Simulation summary

Formula	Space group	System	Method	Remark	Result
electron-induced heterolytic cleavage AsFBr2 → AsBr2⁺ + F⁻ in the gas phase	-	-	r2SCAN-D4//ωB97X-D3(BJ)	not checked against measurements	Eth (thermochemical, 0 K) 9.52 eV
melt-quenched amorphous InGaZnO4 (quench rate 3 K/ps)	-	O atom (neighbours Ga at 1.97 Å (which has 5 O), Zn at 2.01 Å (4 O), Zn at 2.09 Å (4 O), In at 2.25 Å (5 O); 2.48 Å from the defect) at an O vacancy holding one H (charge +1; as H on metal; the missing O was bonded to 1 In, 1 Ga and 2 Zn; nearest metals Zn at 1.7 Å, Zn at 1.8 Å, Ga at 2.1 Å, In at 3.0 Å and Zn at 3.2 Å)	HSE06 ΔSCF on r2SCAN geometries	not checked against measurements; a learned potential made the glass; includes a lasting rearrangement of the glass; without the cell's charged background, about 0.2 eV higher per unit of positive charge	O 1s BE shift vs. mean O BE of the defect-free film 0.01 eV
w-AlN:La with La at 8.33% of cation sites	-	(0001) layer biaxially strained by 0%, one Al44La4N48 quasirandom cell, no configurational averaging	r²SCAN	the same calculation in r2SCAN+rVV10 missed its lab check	electromechanical coupling coefficient k_t² 5.9 %
Al	Fm-3m	Cu on Al's site	r²SCAN	-	relaxation volume V_rel calculated with a supercell of 216 lattice sites -5.6 Å³; distance from the point-defect atom to the closest aluminum atom 2.79 angstrom
*SiCl3CH3 → *SiCl2CH3 + *Cl on the Co/Si-terminated CoSi(100) facet	-	-	rev-vdW-DF2	DFT didn't follow the whole path	Si-Cl separation at the saddle point for the dissociating bond 2.19 angstrom; TS imaginary mode frequency with a frozen slab (absolute value) 76 cm⁻¹; transition-state net Bader charge of the adsorbate -0.16 e; zero-point energy correction to the forward activation energy -0.03 eV
interstitial H near the interface of nitrided SiO2 on 4H-SiC(11-20)	-	3.8 Å deep in the amorphous SiO2 measured from interface #2, number of bonds: 1 to N for charge +1 e, 1 to Si for charge -1 e	HISS	one site in one model; its depth differs with its charge; the same calculation in HSE06 missed its lab check	Et − Ev (+1/-1), 4H-SiC 2.82 eV
N in place of one Rh atom 2.2 Å below the stepped Rh(211) surface	-	N relaxes off the site	rev-vdW-DF2	metastable, as a structure with a displaced host atom lies lower	vertical offset of N above the highest atoms of the clean substrate -0.28 angstrom; off-site relaxation distance of nitrogen 2.33 angstrom; N–Rh nearest-neighbour distance 1.94 angstrom; Bader charge on N -0.75 e; maximum relaxation distance of any host atom 0.07 angstrom
Mo–Ba pair (neutral atoms, isolated)	-	lowest state found, E(AB) − E(A) − E(B)	scalar-relativistic PBE0	not checked against measurements	pair interaction energy at an interatomic distance of 1.4 Å 49.96 eV; pair interaction energy at an interatomic distance of 1.5 Å 32.00 eV; pair interaction energy at an interatomic distance of 1.6 Å 20.13 eV; pair interaction energy at an interatomic distance of 1.8 Å 7.286 eV; pair interaction energy at an interatomic distance of 2 Å 2.213 eV; pair interaction energy at an interatomic distance of 2.2 Å 0.696 eV
polar Pca2₁ Hf0.5Zr0.5O2 with cation-site Ga and anion-site F fractions of 3.12% and 1.56% respectively	-	no applied stress, one quasirandom Zr16Hf15GaO63F supercell, single-domain homogeneous reversal, Pbcm-mediated, O crossing from one side of the cation planes to the other	r2SCAN+rVV10	-	volume per cation site (TS) 32.61 Å³; calculated band gap Eg (at the transition state) 4.6 eV
Ta on Mo's site beside a vacancy of Te in free-standing monolayer 2H-MoTe2	-	-	HSE	such sites, shapes and spins missed their lab check	net spin magnetic moment (q = -1) 0.0 μB; Ta–Te bond length to the nearest neighbor (q = -1) 2.73 angstrom; Bader partial charge on the Ta atom, cell charge -1 1.21 e; Ta–Te bond length to the nearest neighbor (q = -2) 2.73 angstrom; Bader partial charge on the Ta atom, cell charge -2 1.19 e
the gas-phase dissociative electron attachment e⁻ + Si(allyl)Cl3 → SiCl3⁻ + allyl	-	-	B2GP-PLYP-D3(BJ)//ωB97X-D3(BJ)	not checked against measurements	Eth (thermochemical, 0 K) 0.44 eV
gas-phase dissociative ionization e⁻ + SbHMe2 → SbHMe⁺ + CH3 + 2 e⁻	-	-	r2SCAN-D4//ωB97X-D3(BJ)	not checked against measurements	Eth (thermochemical, 0 K) 10.41 eV
gas-phase formation of RhH(acac)(CH3)(CO) from Rh(acac)(CO) and CH4 via oxidative addition	-	acac: acetylacetonate	ωB97M-V//ωB97X-D3(BJ)	this method missed its lab check on activation energies	TS enthalpy at 298 K relative to separated reactants (singlet pathway, step 2 of 2) -18.2 kJ/mol
clean monoclinic HfO2(-111)	-	ordered monolayer of the alcohol C10H5F17O (R-OH → RO* + H*, R = 1H,1H,2H,2H-perfluorodecyl, H* on a surface anion), Γ = 3.44 molecules nm⁻², 3/cell	rev-vdW-DF2	this kind of calculation missed its lab check; protons moved, so the layer isn't quite the equation's product	z_max(molecules) − z_max(uncoated surface), excluding H atoms 12.6 angstrom
w-ZnO:Mg with Mg at 75% of cation sites	-	zero pressure, single Mg36Zn12O48 SQS realization, uniform (no nucleation or domain walls) switching through the layered hexagonal structure	HSE06 on r2SCAN+rVV10 geometries	not checked against measurements; the path passes a structure below both polar states	transition-state energy for polarization switching, relative to the initial polar state 19.9 meV per formula unit
clean Si(001)-(2×1) with one P substituted at the closest like top-layer site that is not bonded to the reaction site	-	reaction AsH3(g) → AsH2* + H* (dissociative adsorption) at the two atoms of one dimer (bare Si and bare Si), 2.36 nm² surface cell	HSE06-D3(BJ)//r2SCAN+rVV10	not checked against measurements	energy change on going from the separated reactants to the product -2.66 eV
a-In–Ga–Zn–O with cation ratio In:Ga:Zn = 2:1:2	-	Ga atom (bonded to 4 O; 3.62 Å from the defect) at an O vacancy (charge 0; the missing O was bonded to 1 In and 3 Zn; nearest metals Zn at 1.5 Å, Zn at 1.6 Å, In at 2.0 Å, Zn at 3.1 Å and Ga at 3.6 Å)	LAK on r2SCAN geometries	such values missed their lab check; a learned potential made the glass	⁷¹Ga C_Q -11.6 MHz
amorphous In-Ga-O with In:Ga = 1:2	-	O atom (bonded to 1 In and 2 Ga; 3.44 Å from the defect) (the lower in coupling of 2 such) at an O vacancy (charge +2; the missing O was bonded to 1 In and 2 Ga; nearest metals Ga at 1.7 Å, Ga at 1.9 Å, In at 2.2 Å, In at 3.2 Å and Ga at 3.5 Å)	LAK on r2SCAN geometries	such values missed their lab check; a learned potential made the glass	¹⁷O C_Q 4.71 MHz
NiP3	Im-3	-	rev-vdW-DF2	not checked against measurements	harmonic Gibbs free energy of formation at 200 °C from solid Ni and black phosphorus -0.312 eV/atom; harmonic Gibbs free energy of formation at 300 °C from solid Ni and black phosphorus -0.309 eV/atom; harmonic Gibbs free energy of formation at 400 °C from solid Ni and black phosphorus -0.306 eV/atom
CaRh2Si2	I4/mmm, #139	r²SCAN geometry	LAK + Boltzmann transport with a constant mean free path	not checked against measurements	orbital magnetoresistance with the field perpendicular to the current (three-axis average, field × mean free path = 100 T nm) 0.44 %; orbital magnetoresistance with the field perpendicular to the current (three-axis average, field × mean free path = 1000 T nm) 15 %; longitudinal Lorentz-force magnetoresistance Δρ/ρ0 (three-axis mean, B × mean free path = 100 T nm) 0.15 %; longitudinal Lorentz-force magnetoresistance Δρ/ρ0 (three-axis mean, B × mean free path = 1000 T nm) 7.8 %
the second intermediate in the aqueous cleavage of the Si-O bond of Si(OH)2F-OSi(OH)3 (a cluster model of SiO2) by water (helped by NH4⁺)	-	3 further explicit waters, etchant at 1 mol/L, associative path; at this point: adduct	B3LYP-D4/C-PCM	-	d(Si–O) for the bond to the leaving group 1.724 angstrom
atomic F adsorbed on bare tetragonal W2N(001), of the β-Mo2N type	-	coverage 0.68 per nm²	RPBE	the clean slab may have lower forms; the surface is metastable, as it has a lower form; a bond of the surface opens	d_min(F_ads-W_surf) 1.96 angstrom
an isolated pair of neutral F and Ar atoms	-	lowest electronic state found, relative to the separate atoms	scalar-relativistic LDA	not checked against measurements	pair interaction energy at an interatomic distance of 0.35 Å 1055.5 eV; pair interaction energy at an interatomic distance of 0.4 Å 769.8 eV; pair interaction energy at an interatomic distance of 0.45 Å 582.0 eV; pair interaction energy at an interatomic distance of 0.5 Å 445.3 eV; pair interaction energy at an interatomic distance of 0.6 Å 251.2 eV; pair interaction energy at an interatomic distance of 0.7 Å 140.3 eV
anatase titania	I4_1/amd, #141	Cu_{Ti} center, charge -1, spin 1, about D2d symmetry, nucleus: O with 2 Ti at 1.88 to 1.94 Å and 1 Cu at 1.96 Å, 1.96 Å from the atom with the most spin, mean of 4 alike	DD-PBE0 on HSE06 geometries	-	isotropic ¹⁷O HFCC -33.4 MHz; axial component of the ¹⁷O hyperfine tensor, (A∥ − A_iso)/2 -10.3 MHz; CQ(¹⁷O) -3.52 MHz; ∫(ρ↑ − ρ↓) dV over the atom's Voronoi cell 0.121 electrons